When monoclinic Cr2O(PO4) in C2/c is calculated with r2SCAN+U, the maximum altermagnetic spin splitting is 0.14 eV, the average AM spin splitting is 0.049 eV and the E(lowest non-altermagnetic order) − E(lowest altermagnetic order) is 0.5 meV per magnetic atom. We ran r2SCAN+U on monoclinic CoFeO(AsO4) in C2/c and found that its maximum altermagnetic spin splitting is 0.49 eV, its average AM spin splitting is 0.073 eV and its E(lowest non-altermagnetic order) − E(lowest altermagnetic order) is 50.5 meV per magnetic atom. When monoclinic strontium hexahydroxocuprate(II) (Sr2Cu(OH)6) in P2_1/c is calculated with r²SCAN, the maximum altermagnetic spin splitting is 0.09 eV, the average AM spin splitting is 0.014 eV and the E(lowest non-altermagnetic order) − E(lowest altermagnetic order) is 0.0 meV per magnetic atom. We ran r2SCAN+rVV10 on tetragonal KMn2SbSe in I4mm and found that its maximum altermagnetic spin splitting is 0.62 eV, its average AM spin splitting is 0.267 eV and its E(lowest non-altermagnetic order) − E(lowest altermagnetic order) is 3.3 meV per magnetic atom. We ran r2SCAN+U on monoclinic Cs2Cr2Cl5F in Cc and found that its maximum altermagnetic spin splitting is 0.21 eV, its average AM spin splitting is 0.048 eV and its E(lowest non-altermagnetic order) − E(lowest altermagnetic order) is 9.7 meV per magnetic atom. When monoclinic KCu2F5 in C2/c is calculated with r²SCAN, the maximum altermagnetic spin splitting is 0.23 eV, the average AM spin splitting is 0.045 eV and the E(lowest non-altermagnetic order) − E(lowest altermagnetic order) is 5.1 meV per magnetic atom. We ran r²SCAN on rhombohedral NaPrMn2O6 in R32 and found that its maximum altermagnetic spin splitting is 0.16 eV and its E(lowest non-altermagnetic order) − E(lowest altermagnetic order) is 8.4 meV per magnetic atom. When orthorhombic iron(III) oxyfluoride (FeOF) in Pmn2_1 is calculated with r2SCAN+U, the maximum altermagnetic spin splitting is 0.62 eV, the average AM spin splitting is 0.067 eV and the E(lowest non-altermagnetic order) − E(lowest altermagnetic order) is 18.1 meV per magnetic atom.